At the DFT-HSE06 level, InCrBF6 (P1) (120° spiral magnetic order) shows a calculated band gap of 3.75 eV.
According to SCAN, In2Te (P63/mmc) has a density of states within about 0.2 eV of the Fermi level of 0.245 states/eV per atom.